Computed values

Q: What does r2SCAN+SOC give for Pb substituting for Mo (next to 4 Nb and 4 Ta) in TaNb3Mo4 (space group Pmmm) (1 in 16)?
A: The near-Fermi-level density of states (DOS, window half-width ≈ 0.4 eV) is 0.663 states/eV per atom.

Task: estimate the GGA-PBEsol result for a Pb atom occupying an Al lattice site (Pb<sub>Al</sub>) (site 2 of 2) in defect chalcopyrite ZnAl<sub>2</sub>Te<sub>4</sub> (1 in every 10 substituted).
Answer: energy of substitution 1.39 eV

Q: What does r²SCAN give for Ba<sub>3</sub>MgAg<sub>2</sub> (space group #123)?
A: The a is 4.118 angstrom and the c-axis lattice parameter is 12.90 angstrom.

Task: estimate the GGA-PBEsol result for a Te atom occupying a P lattice site (Te<sub>P</sub>) in Nb<sub>4</sub>CoP (space group #124) (1 in every 4 substituted).
Answer: near-Fermi-level density of states (DOS, window half-width ≈ 0.4 eV) 0.858 states/eV per atom

Q: What does r²SCAN give for a neutral O vacancy in BeO (space group P63/m) (36-atom cell)?
A: The avg. 1NN radial relaxation around the defect (+ outward, − inward) is -0.050 angstrom and the maximum displacement of a host atom from its unrelaxed position is 0.107 angstrom.

Task: estimate the HSE result for a (0001) film of Ni2Sn3 (about 11 Å thick, with Co for the outermost Ni).
Answer: near-Fermi-level density of states (DOS, window half-width ≈ 0.2 eV) 0.434 states/eV per atom, electron spin polarization in an energy window around E<sub>F</sub> 0.29 % and largest single-site spin moment (m<sub>max</sub>) 1.918 Bohr magnetons

Q: What does PET-OMat-S (machine-learned potential) give for an Ir atom occupying a Pt lattice site (Ir<sub>Pt</sub>) (next to 8 Pt and 4 V) in V<sub>2</sub>Pt<sub>3</sub> (space group #139) (1 in every 15 substituted)?
A: The energy of substitution is 0.24 eV.

Q: What does r2SCAN+rVV10 give for a neutral Nb-on-Co antisite defect (Nb<sub>Co</sub>) (next to 6 Co, 2 Nb, 2 Ni and 2 Ta) in TaNbCo<sub>5</sub>Ni (space group #123) (32-atom simulation cell, with respect to the elemental phases) (remark: doubtful: it includes the strain energy of another functional's geometry)?
A: The ΔE<sub>f</sub> is 0.66 eV.

Task: estimate the r2SCAN+D4 result for MgBe2Zn2S5 (space group R3m).
Answer: calculated largest eigenvalue gap in the neighborhood of the Fermi level 3.340 eV and calculated E<sub>LUMO</sub> − E<sub>HOMO</sub> 3.340 eV

Q: What does HSE give for a neutral Ti-on-Te antisite defect (Ti<sub>Te</sub>) in TiSbTe (space group #12) (30-atom supercell) (remark: doubtful: the average over energy may be far from the value at the Fermi level itself, and can even change the other way)?
A: The near-Fermi-level density of states (DOS, window half-width ≈ 0.4 eV) is 0.259 states/eV per atom.

Task: estimate the GGA-PBEsol result for the (001) Ba<sub>2</sub>CuO<sub>4</sub> surface (space group #139) (19.1 Å slab).
Answer: near-Fermi-level density of states (DOS, window half-width ≈ 0.2 eV) 0.644 states/eV per atom

Task: estimate the GGA-PBEsol result for the (11-20) CsCrVCl<sub>6</sub> surface (space group #149) (12.4 Å slab).
Answer: surface energy 0.28 J/m^2

Task: estimate the PET-MAD-S 1.6 (machine-learned potential) result for La<sub>2</sub>Rh<sub>3</sub>Hg (space group #166).
Answer: average volume per atom 20.1 Å³/atom

Q: What does PET-OMat-S (machine-learned potential) give for Ga<sub>4</sub>Bi<sub>3</sub>SbS<sub>8</sub> (space group #166)?
A: The ΔH<sub>f</sub> is -0.30 eV atom⁻¹.

Q: What does HSE12 give for Y<sub>2</sub>Cu<sub>3</sub>GaGe<sub>4</sub> (space group #21)?
A: The near-Fermi-level density of states (DOS, window half-width ≈ 0.4 eV) is 0.134 states/eV per atom.

Q: What does TASK give for MgAl<sub>2</sub>O<sub>4</sub> (space group #141)?
A: The calculated largest eigenvalue gap in the neighborhood of the Fermi level is 7.925 eV and the calculated E<sub>LUMO</sub> − E<sub>HOMO</sub> is 7.925 eV.

Q: What does optB88-vdW give for LuScNi2Ga4 (space group Amm2)?
A: The near-Fermi-level density of states (DOS, window half-width ≈ 0.4 eV) is 0.424 states/eV per atom.

Q: What does r²SCAN give for an Ir atom occupying a Rh lattice site (Ir<sub>Rh</sub>) in Fe<sub>4</sub>RhNi<sub>3</sub> (space group #51) (1 in every 4 substituted)?
A: The energy of substitution is 0.04 eV.

Q: What does vdW-DF-C09 give for the (100) surface of LaPd2Sn2 (space group C2/m) (8.4 Å film)?
A: The surface energy is 1.33 J/m^2.

Q: What does r²SCAN give for the (11-20) PdZnF<sub>6</sub> surface (space group #148) (5.0 Å slab)?
A: The ionization energy is 8.91 eV.

Q: What does r2SCAN+D3(BJ) give for Lu substituting for Hf in HfZr2S4Se2 (space group P3m1) (1 in 4) (remark: doubtful)?
A: The net spin magnetic moment per cell is 0.332 Bohr magnetons and the largest single-site spin moment (m<sub>max</sub>) is 0.028 Bohr magnetons.

Task: estimate the r2SCAN+rVV10+SOC result for a Pb atom occupying an Ag lattice site (Pb<sub>Ag</sub>) (site 1 of 3) in Pd<sub>2</sub>Ag<sub>5</sub> (space group #12) (1 in every 20 substituted) (remark: doubtful: it includes the strain energy of another functional's geometry).
Answer: energy of substitution 0.13 eV

Q: What does r2SCAN+SOC give for the (001) VW<sub>2</sub>Si<sub>6</sub> surface (space group #21) (19.3 Å slab)?
A: The near-Fermi-level density of states (DOS, window half-width ≈ 0.2 eV) is 0.353 states/eV per atom.

Task: estimate the HISS+SOC result for the (100) surface of ScTaO4 (space group Pmn21) (7.8 Å film).
Answer: calculated energy gap 6.81 eV